{"formula": "gaseous triethoxoantimony (Sb(OEt)3)", "case": "Sb atom (bonded to 3 O), free molecule", "xc": "PBEsol ΔSCF on r2SCAN+rVV10 geometries", "remark": "its lab check passed, but lacked some of these elements", "ΔBE(Sb 3d5/2) vs. gas-phase SbH₃ (reference Sb bonded to 3 H) [eV]": 0.28}
{"formula": "α-cristobalite SiO₂(101) slab with single (Q3) silanols at a coverage of 4.9 nm⁻²", "case": "Sb atom (in C6H19N3Sb; bonded to 3 N, and to O of the surface) of reacted Sb(NMe2)3 (turned into C6H19N3Sb (with H from the slab, on O)), 0.61 nm⁻² coverage", "xc": "HSE06 ΔSCF on r2SCAN+rVV10 geometries", "remark": "not checked against measurements; other products may be lower; less sure, as electrons probably drifted into a level that the hole pulls down", "core-level Sb 3d5/2 binding-energy shift (relative to Sb bonded to 3 N in gaseous Sb(NMe2)3) [eV]": 0.61}
{"formula": "gaseous antimony triiodide (SbI3)", "case": "Sb atom (bonded to 3 I), free molecule", "xc": "RPBE ΔSCF on r2SCAN+rVV10 geometries", "remark": "its lab check passed, but lacked some of these elements", "ΔBE(Sb 3d5/2) vs. gas-phase SbH₃ (reference Sb bonded to 3 H) [eV]": 0.89}
{"formula": "clean (111) surface of copper", "case": "Sb atom (bonded to 3 C, and to 3 Cu of the surface) of intact adsorbed SbMe3, 1.14 nm⁻² coverage", "xc": "r2SCAN ΔSCF on r2SCAN+rVV10 geometries", "remark": "not checked against measurements", "core-level Sb 3d5/2 binding-energy shift (relative to Sb bonded to 3 C in gaseous SbMe3, after adding the adsorbate-free surface's work function) [eV]": -0.47, "initial-state part of the Sb 3d5/2 shift (relative to Sb bonded to 3 C in gaseous SbMe3, after adding the adsorbate-free surface's work function) [eV]": 2.15, "final-state (screening) part of the Sb 3d5/2 shift (relative to Sb bonded to 3 C in gaseous SbMe3, after adding the adsorbate-free surface's work function) [eV]": -2.62}